Calculated properties

DFT (PBEsol) run on tetragonal CaY2Cu (space group P4/mmm, #123) finished: directionally averaged resistivity–mean free path product = 17.72 10⁻¹⁶ Ω m², ab-plane ρ × λ = 16.79 10⁻¹⁶ Ω m², ρλ along the c-axis = 19.93 10⁻¹⁶ Ω m², Poisson's ratio (Hill) = 0.288, longitudinal acoustic velocity (polycrystalline average) = 4.015 km s⁻¹, transverse sound velocity v_t of the polycrystalline aggregate = 2.191 km s⁻¹
DFT (PBEsol) run on AlAgCu2 (space group P4mm) finished: directionally averaged resistivity–mean free path product = 8.296 10⁻¹⁶ Ω m², ab-plane ρ × λ = 8.159 10⁻¹⁶ Ω m², ρλ along the c-axis = 8.583 10⁻¹⁶ Ω m², Poisson's ratio (Hill) = 0.375
DFT (PBEsol) run on tetragonal CaYSe2 (space group P4/mmm, #123) finished: directionally averaged resistivity–mean free path product = 18.25 10⁻¹⁶ Ω m², ab-plane ρ × λ = 17.72 10⁻¹⁶ Ω m², ρλ along the c-axis = 19.43 10⁻¹⁶ Ω m², Poisson's ratio (Hill) = 0.246, longitudinal acoustic velocity (polycrystalline average) = 5.027 km s⁻¹, transverse sound velocity v_t of the polycrystalline aggregate = 2.916 km s⁻¹
DFT (PBEsol) run on TaPt2Ni (space group I4/mmm) finished: directionally averaged resistivity–mean free path product = 12.99 10⁻¹⁶ Ω m², ab-plane ρ × λ = 14.31 10⁻¹⁶ Ω m², ρλ along the c-axis = 10.97 10⁻¹⁶ Ω m², Poisson's ratio (Hill) = 0.306, longitudinal acoustic velocity (polycrystalline average) = 4.957 km s⁻¹, transverse sound velocity v_t of the polycrystalline aggregate = 2.622 km s⁻¹